First-principles data

Q: What does PBEsol+D3(BJ)-ATM give for ordered In₀.₅Ga₀.₅S (P6̄m2, No. 187)?
A: The wavenumber of the lowest-lying optical phonon at the Brillouin zone centre (negative if imaginary) is 25.14 cm⁻¹.

Q: What does PET-MAD-S 1.6+D3(BJ) (machine-learned potential) give for LiBiBr₄ (R3̄m, No. 166)?
A: The wavenumber of the lowest-lying optical phonon at the Brillouin zone centre (negative if imaginary) is 13.05 cm⁻¹.

Task: estimate the PBE+D3(BJ) result for Sb₂Se₂Te (R3̄m, No. 166) (ε = -1.5% along [11̄00], all other strain components zero).
Answer: wavenumber of the lowest-lying optical phonon at the Brillouin zone centre (negative if imaginary) 58.78 cm⁻¹

Q: What does rigid-ion Morse (force field) give for red copper oxide (Cu₂O) (Pn3̄m, No. 224) (+2.4% equibiaxial strain in (111))?
A: The wavenumber of the lowest-lying optical phonon at the Brillouin zone centre (negative if imaginary) is 23.40 cm⁻¹.